Simulation summary

Calculations on Sn2Pb3Si3 in Cmm2, orthorhombic with vdW-DF-cx yield a density of states within about 0.2 eV of the Fermi level of 0.173 states/eV per atom.

Calculations on WNi3Zn2 in P4/mmm, tetragonal with AM05 yield a density of states within about 0.2 eV of the Fermi level of 0.527 states/eV per atom.

Calculations on Y2CuAl3 in P3m1 with HSEsol yield a density of states within about 0.2 eV of the Fermi level of 0.315 states/eV per atom.

With PBEsol+D3, we obtain for ordered GeS0.5Te1.5 in Cm, monoclinic (-0.8% biaxial strain in the (001) plane) a density of states within about 0.2 eV of the Fermi level of 0.187 states/eV per atom.

With PBEsol, we obtain for HfNi4Cu in F-43m a density of states within about 0.2 eV of the Fermi level of 0.638 states/eV per atom, a shear modulus (Hill average) of 95.76 GPa, a Young's modulus (Hill average) of 248.8 GPa, an elastic constant C11 of 315.3 GPa, an elastic constant C12 of 151.7 GPa and an elastic constant C44 of 106.4 GPa.

Calculations on HfMoTi2N4 in Pmm2, orthorhombic with r2SCAN+D3(BJ)+SOC yield a density of states within about 0.2 eV of the Fermi level of 0.470 states/eV per atom.

Calculations on MgRh5 in P-62m, hexagonal (on the lattice of MgCu5) with r2SCAN+D3(BJ) yield a density of states within about 0.2 eV of the Fermi level of 0.776 states/eV per atom.

Calculations on Ba2RuRhSn2 in P-4m2 with PBEsol yield a density of states within about 0.2 eV of the Fermi level of 0.697 states/eV per atom, a shear modulus (Hill average) of 21.45 GPa, a Young's modulus (Hill average) of 54.27 GPa, an elastic constant C11 of 100.2 GPa, an elastic constant C12 of 41.01 GPa and an elastic constant C13 of 19.41 GPa.

With r2SCAN, we obtain for Ta2NbRe in Fm-3m, cubic a density of states within about 0.2 eV of the Fermi level of 0.745 states/eV per atom, a mean Fermi velocity of 6.266 10⁵ m/s, a Drude plasma energy (mean over directions) of 7.506 eV and a resistivity times mean free path, ρλ (mean over directions) of 6.667 10⁻¹⁶ Ω m².

With r2SCAN+D4, we obtain for SrLa2AlN in P4/mmm, tetragonal a density of states within about 0.2 eV of the Fermi level of 0.525 states/eV per atom.

Calculations on MoRu3 in Pmm2, orthorhombic with PBEsol yield a density of states within about 0.2 eV of the Fermi level of 0.900 states/eV per atom, a mean Fermi velocity of 4.585 10⁵ m/s, a Drude plasma energy (mean over directions) of 6.806 eV and a resistivity times mean free path, ρλ (mean over directions) of 5.772 10⁻¹⁶ Ω m².

Calculations on Ir5Ni in P4/mmm with AM05 yield a density of states within about 0.2 eV of the Fermi level of 1.053 states/eV per atom.

With rMS-RPBEl, we obtain for In4N3As in Pmm2, orthorhombic a density of states within about 0.2 eV of the Fermi level of 0.095 states/eV per atom.

With WC, we obtain for Cr4N in Cmmm, orthorhombic (at 7.5 GPa) a density of states within about 0.2 eV of the Fermi level of 1.023 states/eV per atom.

With r2SCAN, we obtain for Ag2Zn3Al3 in R32, rhombohedral (remark: doubtful) a density of states within about 0.2 eV of the Fermi level of 0.173 states/eV per atom.

Calculations on AuPd2In in I4/mmm with r2SCAN+D3(BJ)-ATM yield a density of states within about 0.2 eV of the Fermi level of 0.252 states/eV per atom.

Calculations on ScPdNi4 in F-43m, cubic (+3% uniaxial strain along [110]) with LDA yield a density of states within about 0.2 eV of the Fermi level of 1.197 states/eV per atom, an energy relative to the unstrained cell of 8.161 meV/atom and a uniaxial stress, positive in tension of 7.030 GPa.

With PBEsol+SOC, we obtain for ZrCoZn in Imma, orthorhombic a density of states within about 0.2 eV of the Fermi level of 1.098 states/eV per atom.

With r2SCAN, we obtain for MoZnAl2 in I4/mmm, tetragonal a density of states within about 0.2 eV of the Fermi level of 0.072 states/eV per atom, a Drude plasma energy (mean over directions) of 2.021 eV, a Drude plasma energy (in the basal plane) of 2.037 eV, a resistivity times mean free path, ρλ (mean over directions) of 70.61 10⁻¹⁶ Ω m², a resistivity times mean free path, ρλ (in the basal plane) of 68.13 10⁻¹⁶ Ω m² and a resistivity times mean free path, ρλ (along c) of 76.15 10⁻¹⁶ Ω m².

With WC, we obtain for Heusler TaCo2Ga (-3.6% biaxial strain in the (001) plane) a density of states within about 0.2 eV of the Fermi level of 0.694 states/eV per atom, a mean Fermi velocity of 2.552 10⁵ m/s, a spin polarisation near the Fermi level of 14.58 % and a largest spin moment on one atom of 0.688 μB.

Calculations on Mo3Rh in Immm, orthorhombic with HSE06 yield a density of states within about 0.2 eV of the Fermi level of 0.743 states/eV per atom and a mean Fermi velocity of 4.459 10⁵ m/s.

With r2SCAN+D3(BJ), we obtain for Hf3S2Se2Te2 in P3m1 (-1.5% biaxial strain in the (0001) plane) a density of states within about 0.2 eV of the Fermi level of 0.198 states/eV per atom, an energy relative to the unstrained cell of 4.943 meV/atom and a mean in-plane stress, positive in tension of -2.027 GPa.

With PBEsol, we obtain for TiNb2AlC3 in R3m, rhombohedral a density of states within about 0.2 eV of the Fermi level of 0.617 states/eV per atom.

With PBEsol, we obtain for TaMoCo4 in F-43m (on the lattice of HfMoCo4) a density of states within about 0.2 eV of the Fermi level of 1.758 states/eV per atom, a spin polarisation near the Fermi level of -8.60 %, a largest spin moment on one atom of 0.316 μB, a Drude plasma energy (mean over directions) of 3.310 eV and a resistivity times mean free path, ρλ (mean over directions) of 8.570 10⁻¹⁶ Ω m².

Calculations on YRhP in P-62m, hexagonal with r2SCAN+SOC yield a density of states within about 0.2 eV of the Fermi level of 0.651 states/eV per atom.

With r2SCAN+SOC, we obtain for ordered Nb0.25Ta0.75 in Immm, orthorhombic (at 8 GPa) a density of states within about 0.2 eV of the Fermi level of 1.231 states/eV per atom and a mean Fermi velocity of 4.619 10⁵ m/s.

Calculations on TaMo8 in I4/mmm, tetragonal (at 4.5 GPa) with optB88-vdW yield a density of states within about 0.2 eV of the Fermi level of 0.545 states/eV per atom.

Calculations on ordered Ta0.2Nb0.8 in I4/mmm, tetragonal with r2SCAN yield a density of states within about 0.2 eV of the Fermi level of 1.407 states/eV per atom, a Drude plasma energy (mean over directions) of 8.359 eV, a Drude plasma energy (in the basal plane) of 8.526 eV, a Drude plasma energy (along c) of 8.014 eV, a resistivity times mean free path, ρλ (mean over directions) of 4.395 10⁻¹⁶ Ω m² and a resistivity times mean free path, ρλ (in the basal plane) of 4.192 10⁻¹⁶ Ω m².

Calculations on Ga2Al2N3P in P3m1, trigonal (+2.4% uniaxial strain along [1-100]) with PBEsol yield a density of states within about 0.2 eV of the Fermi level of 0.056 states/eV per atom, an energy relative to the unstrained cell of 4.401 meV/atom and a uniaxial stress, positive in tension of 4.879 GPa.

Calculations on Mg3Y3AuSi2 in P-62m, hexagonal with OFR2 yield a density of states within about 0.2 eV of the Fermi level of 0.267 states/eV per atom.

With PBEsol, we obtain for Y2SbSe in R-3m, rhombohedral (on the lattice of Sc2SbSe) a density of states within about 0.2 eV of the Fermi level of 0.343 states/eV per atom and a mean Fermi velocity of 6.823 10⁵ m/s.

With LDA, we obtain for CrAsSiO in P4/nmm, tetragonal (remark: doubtful) a density of states within about 0.2 eV of the Fermi level of 0.307 states/eV per atom.